With r2SCAN, we obtain for trigonal AlMo$_2$O$_8$Tl (No. 164) a G of 28.3 GPa, a Young's modulus of elasticity of 70.2 GPa, a Poisson's ratio (μ) of 0.24, a density of 4.63 g/cm^3, a bulk modulus B of 34.6 GPa and a universal anisotropy of 1.5.
With r²SCAN+U, we obtain for Y2MgCoO6 (P21/c) a G of 78.3 GPa, a Young's modulus of elasticity of 205 GPa, a Poisson's ratio (μ) of 0.31, a density of 5.54 g/cm^3, a bulk modulus B of 179 GPa and a universal anisotropy of 0.67.
With r2SCAN, we obtain for orthorhombic HfZr$_2$ (No. 63) a G of 47.8 GPa, a Young's modulus of elasticity of 124 GPa, a Poisson's ratio (μ) of 0.29, a density of 8.64 g/cm^3, a bulk modulus B of 100 GPa and a universal anisotropy of 0.08.
Calculations on rhombohedral Ge$_3$PS$_4$Sc$_8$ (No. 166) with r2SCAN yield a G of 59.8 GPa, a Young's modulus of elasticity of 147 GPa, a Poisson's ratio (μ) of 0.23, a density of 3.98 g/cm^3, a bulk modulus B of 89.3 GPa and a universal anisotropy of 0.32.